formula & space group & case & functional & remark & result \\
\hline
CaMg(AsO4)F & C2/c & S on F's site & r²SCAN with HSE06 band edges & further charges may be stable & transition level (+1/+3) above E$_{v}$ 2.43 eV; transition level (+1/+3) below E$_{c}$ 3.89 eV; donor level (0/+1) above E$_{v}$ 3.02 eV; donor level (0/+1) below E$_{c}$ 3.30 eV; acceptor level (-1/0) above E$_{v}$ 3.59 eV; acceptor level (-1/0) below E$_{c}$ 2.73 eV \\
orthorhombic ordered Ga$_{0.2}$Al$_{0.8}$P & Imm2 & P vacancy defect, 2b site (0, 0.5, 0.75) & DD-RSH-CAM & further charges may be stable & transition level (+1/+3) above E$_{v}$ 0.47 eV; transition level (+1/+3) below E$_{c}$ 1.98 eV; transition level (-1/+1) above E$_{v}$ 1.74 eV; transition level (-1/+1) below E$_{c}$ 0.71 eV \\
monoclinic ZrO2 & P21/c & Ca on Zr's site next to La on Zr's site & HSE & the host may rearrange around Ca_Zr–La_Zr(0); the host may rearrange around Ca_Zr–La_Zr(-1) & acceptor level (-1/0) above E$_{v}$ 0.76 eV; acceptor level (-1/0) below E$_{c}$ 4.45 eV \\
hexagonal SrCuSb & P6$_{3}$/mmc & Sb self-interstitial & HSE & further charges may be stable & acceptor level (-1/0) above E$_{v}$ 0.00 eV; acceptor level (-1/0) below E$_{c}$ 0.40 eV \\
monoclinic BaSF & C2/m & O substitutional on F & r²SCAN with HSE06 band edges & further charges may be stable & acceptor level (-1/0) above E$_{v}$ 0.96 eV; acceptor level (-1/0) below E$_{c}$ 2.69 eV \\
monoclinic Y$_{3}$ONS$_{2}$ & C2/m & C substitutional on N & HSE & - & acceptor level (-1/0) above E$_{v}$ 1.85 eV; acceptor level (-1/0) below E$_{c}$ 1.38 eV \\
tetragonal MgGeSb$_{2}$ & I$\bar{4}$2d & O substitutional on Sb & r²SCAN+rVV10 with HSE06 band edges & - & donor level (0/+1) above E$_{v}$ 0.13 eV; donor level (0/+1) below E$_{c}$ 0.86 eV; acceptor level (-1/0) above E$_{v}$ 0.22 eV; acceptor level (-1/0) below E$_{c}$ 0.77 eV \\
Zn2GaPN4 & I-4 & Li on Zn's site, site 2c at 0 0.5 0.25 & r²SCAN with HSE06 band edges & further charges may be stable & acceptor level (-1/0) above E$_{v}$ 0.54 eV; acceptor level (-1/0) below E$_{c}$ 3.34 eV \\
sinoite (disilicon dinitride oxide) & - & pair made of a Si vacancy defect and a F substitutional on O & PBE0 & F_O–v_Si(-3) may not be converged & triple acceptor level (-3/-2) above E$_{v}$ 4.08 eV \\
orthorhombic ordered Ba$_{0.75}$Sr$_{0.25}$O & Cmmm & O vacancy defect, 4i Wyckoff site with reduced coordinates (0, 0.26, 0) & HSE & further charges may be stable & double donor level (+1/+2) above E$_{v}$ 2.33 eV; double donor level (+1/+2) below E$_{c}$ 1.07 eV \\
cassiterite (tin(IV) oxide) & - & pair made of interstitial H and an O vacancy defect & PBE0 & the atom fills the vacancy & transition level (+1/+3) above E$_{v}$ 2.23 eV \\
monoclinic hafnium dioxide & P2$_{1}$/c & interstitial Ar & HSE & - & transition level (0/+2) above E$_{v}$ 1.60 eV; transition level (0/+2) below E$_{c}$ 4.12 eV; acceptor level (-1/0) above E$_{v}$ 5.42 eV; acceptor level (-1/0) below E$_{c}$ 0.29 eV \\
corundum (aluminium oxide) & - & Sn substitutional on Al & r²SCAN & - & transition level (-1/+1) above E$_{v}$ 5.05 eV \\
SrSi7P10 & P1 & interstitial P & r²SCAN with HSE06 band edges & further charges may be stable & transition level (+1/+3) above E$_{v}$ 0.73 eV; transition level (+1/+3) below E$_{c}$ 0.63 eV; donor level (0/+1) above E$_{v}$ 1.34 eV; donor level (0/+1) below E$_{c}$ 0.02 eV \\
double perovskite strontium aluminum niobate & - & F substitutional on O & r²SCAN with HSE06 band edges & further charges may be stable & donor level (0/+1) above E$_{v}$ 3.70 eV; donor level (0/+1) below E$_{c}$ 0.81 eV \\
wurtz-stannite Cu$_{2}$MgSiS$_{4}$ & - & Al substitutional on Mg & HSE & - & donor level (0/+1) above E$_{v}$ 2.38 eV; donor level (0/+1) below E$_{c}$ 0.68 eV; acceptor level (-1/0) above E$_{v}$ 2.62 eV; acceptor level (-1/0) below E$_{c}$ 0.44 eV; transition level (-3/-1) above E$_{v}$ 3.04 eV; transition level (-3/-1) below E$_{c}$ 0.03 eV \\